{"compound": "Si", "space_group": "Fd-3m", "system": "substitutional Nb on the Si site at the core of a vacancy-type Frank partial, Burgers vector 1/3⟨111⟩, line along ⟨110⟩, fault plane (111), core structure: 5/7 ring, with every atom fourfold, one defect per 15.4 Å of line", "method": "r²SCAN", "remark": "this method missed its lab check", "binding energy to the dislocation in charge state 0 (positive = attractive) [eV]": 2.29, "binding energy to the dislocation in charge state +1 (positive = attractive) [eV]": 2.21}
{"compound": "SiC", "space_group": "P63mc", "system": "Si vacancy at the C core of the basal 90° Shockley partial, 4H polytype, Burgers vector 1/3⟨1-100⟩, line along ⟨11-20⟩, glide plane (0001), core structure: glide set, with the double-period reconstruction, one defect per 12.3 Å of line", "method": "HSE06 on r²SCAN geometries", "remark": "the same calculation in r2SCAN missed its lab check in Si; a neighbour fills the vacancy at the core or in the bulk", "E_b to the dislocation (E_b > 0 attractive), E_F at midgap, q_core = 0, q_bulk = +1 [eV]": 2.49, "binding energy to the dislocation in charge state +2 (positive = attractive) [eV]": 2.37, "binding energy to the dislocation in charge state +1 (positive = attractive) [eV]": 2.42, "binding energy to the dislocation in charge state -1 (positive = attractive) [eV]": 3.04, "binding energy to the dislocation in charge state -2 (positive = attractive) [eV]": 2.98}